DFT results

trichromium silicide (Cr3Si) (space group No. 225) was studied in r²SCAN (remark: doubtful), where its E_f equals -0.1 eV/atom. In experiments on Cr3Si (Pm-3n), the formation enthalpy is -141.5 kJ/mol (298 K).
Within HSE06, In2Ti2O7 (space group No. 12) (ε_biax = -2% in the (001) plane) (remark: without LO-TO splitting) is found to have a highest Γ-point phonon frequency of 917 cm⁻¹.
Within HSE06, barium nickelate (BaNiO3) (space group No. 186) (ε_biax = +2% in the (0001) plane) is found to have a calculated smallest direct gap of 3.190 eV.
Within r2SCAN+D3(BJ), ZrTiSnS6 (space group No. 156) is found to have an E_f of -1.3 eV/atom.
K2RbBiF6 (space group R3) was studied in vdW-DF-cx, where its elastic-constant Debye temperature T_D equals 196.4 K.
MgCuP (space group No. 186) was studied in PBEsol, where its lowest zone-center optical phonon frequency (negative if imaginary) equals 113.8 cm⁻¹.
Within B3LYP, RbNaCdO2 (space group No. 12) is found to have an atomic volume of 19 Å³/atom.
Within r²SCAN, BaSrTiNbO6 (space group No. 216) is found to have an E_f of -3.3 eV/atom.